{"compound": "aqueous-phase conversion of [Au(C₆H₅N₃)(H₂O)]⁺ to [Au(C₆H₄N₃)(H₂O)] with release of H⁺", "system": "ligand, in any protonation state: benzotriazole", "method": "ωB97M-V/SMD//B3LYP-D4 with no outer waters and a literature proton hydration energy", "remark": "this method missed its lab check; the method's mean absolute error on like measurements is 4.1 log units", "pKa at 25 °C": 1.9, "standard Gibbs energy of reaction at 25 °C [kJ/mol]": 11.1}
{"compound": "loss of H⁺ and H₂O from aqueous [Ce(C₃H₂O₄)₂(H₂O)₄]⁻ to give [Ce(C₃H₂O₄)₂(OH)(H₂O)₂]²⁻", "system": "ligand, in any protonation state: malonate", "method": "ωB97M-V/SMD//B3LYP-D4 with 12 explicit outer waters", "remark": "this method missed its lab check; the method's mean absolute error on like measurements is 1.6 log units", "pKa at 25 °C": 13.6, "standard Gibbs energy of reaction at 25 °C [kJ/mol]": 77.7}
{"compound": "aqueous deprotonation C₄H₅O₅⁻ → C₄H₄O₅²⁻ + H⁺", "system": "ligand, in any protonation state: L-malate", "method": "ωB97M-V/SMD//B3LYP-D4 with 12 explicit outer waters plus a DLPNO-CCSD(T) correction found without them", "remark": "the method's mean absolute error on like measurements is 1.0 log units", "pKa at 25 °C": 4.8}
{"compound": "the aqueous equilibrium [VO(C6H7O7)(OH)(H2O)]⁺ ⇌ [VO(C6H6O7)(OH)(H2O)] + H⁺", "system": "ligand, in any protonation state: citrate", "method": "PBE0-D3(BJ)/SMD//B3LYP-D4 with no outer waters and a literature proton hydration energy", "remark": "the same calculation in ωB97M-V/SMD missed its lab check; the method's mean absolute error on like measurements is 4.1 log units", "pKa at 25 °C": -5.4}